Simulation summary

compound	symmetry	case	method	remark	ΔE_sub [eV]
Nb3Ru5B2	P4/mbm	P on the B site, 1 in 8	HSE06	doubtful	0.74
Cu2ZnSnS3Se	P1	As substituting for S (site 2 of 3), 1 in 12	r2SCAN	-	1.44
Cu2Sb-type manganese aluminum germanide	-	Li on the Ge site, 1 in 8	r2SCAN	-	1.16
CuGe3As4	Pmn21	Sb on the As site (site 1 of 3), 1 in 16	vdW-DF2	doubtful: it includes the strain energy of another functional's geometry	0.19
SnSi5	P1	Ge on the Si site (site 8 of 10), 1 in 30	HSE06	doubtful: it includes the strain energy of another functional's geometry	-0.01
EuPt4In	F-43m	Sr substituting for Eu, 1 in 4	PBEsol	-	0.72
ordered LaNi2Sb0.5As1.5	P-4m2	Pb on the Sb site, 1 in 4	r2SCAN+SOC	doubtful: it includes the strain energy of another functional's geometry	1.00
Ta2Zn3Al3	Pmmm	Ag on the Zn site (next to 4 Al, 4 Ta and 4 Zn), 1 in 12	TM	doubtful: it includes the strain energy of another functional's geometry	0.30
Y3RuO7	C2221	Rh on the Ru site, 1 in 4	r2SCAN	not the ground state	1.91
NbCo2Al3	P4/mmm	Cd on the Al site (8-fold site), 1 in 12	HSE06	-	2.67
Sc3Cu4Sn2	P31m	Zn on the Cu site (9-fold site), 1 in 12	vdW-DF-cx	doubtful: it includes the strain energy of another functional's geometry	-0.36
Mg9Si5	P63/m	Bi substituting for Si (site 3 of 3), 1 in 10	AM05	doubtful: it includes the strain energy of another functional's geometry	0.07
MgLa2Cu4Si3	C222	Al substituting for Si (5-fold site), 1 in 9	r2SCAN+SOC	doubtful: it includes the strain energy of another functional's geometry	0.69
Pt5PdCu6	P2/m	Al on the Pt site (next to 8 Cu and 4 Pt), 1 in 10	HSE06	doubtful: it includes the strain energy of another functional's geometry	-2.08
Y5Pt2Ag	Fmmm	Al substituting for Pt, 1 in 8	SevenNet-0 (machine-learned potential)	-	1.79
TiV2Si6	C222	Fe on the vanadium site, 1 in 8	MACE-MPA-0 (machine-learned potential)	-	1.16
MgHg3ZnTe5	Cm	I substituting for Te (site 3 of 5), 1 in 15	PET-OMat-S (machine-learned potential)	-	0.01
YVO4 (yttrium vanadate)	I41/amd	Ni on the vanadium site, 1 in 8	r2SCAN	-	9.54
HfZr5TiN7	Cm	O substituting for N (site 6 of 7), 1 in 21	HSE06	-	-1.31
stannite Cu2ZnSiTe4	I-42m	S substituting for Te, 1 in 16	optPBE-vdW	doubtful: it includes the strain energy of another functional's geometry	-0.63
Mn3N2	I4/mmm	Ca substituting for Mn (5-fold site), 1 in 24	PET-OMat-S (machine-learned potential)	-	-0.07
Pt2B	P63/mmc	Mg on the Pt site, 1 in 16	r2SCAN	-	-1.46
Ta7Mo	P4/mmm	Re on the Mo site, 1 in 4	r2SCAN+SOC	doubtful: it includes the strain energy of another functional's geometry	-0.71
TiIrAu	C2/m	Ni on the Ir site, 1 in 12	SOGGA	doubtful: it includes the strain energy of another functional's geometry	0.35
BaIrP	P213	Sb on the P site, 1 in 16	r2SCAN+SOC	doubtful: it includes the strain energy of another functional's geometry	1.03
ZnBi2MnO6	R3	Hg substituting for Zn, 1 in 4	r2SCAN	-	3.51
Sc5ZrRu6	C2/m	Ta on the Sc site (site 3 of 3), 1 in 10	SOGGA	doubtful: it includes the strain energy of another functional's geometry	-0.80
Ca2Pt7GaP3	F222	Sb on the P site (4-fold site), 1 in 12	PBEsol	doubtful: it relaxed to a cell whose proportions differ from the given one's by over 8%	1.82
CaNiGa6	P4/mmm	Zn on the Ga site (5-fold site), 1 in 24	r2SCAN	-	0.06
GaAlPSb	Pm	N substituting for P (site 1 of 2), 1 in 8	PBEsol	-	0.52
ordered Sn0.2Ge0.8	C2/m	Al on the Sn site, 1 in 6	PBEsol	-	-0.29
alpha-arsenic(III) telluride	C2/m	W on the As site (6-fold site), 1 in 12	r2SCAN+rVV10	-	0.90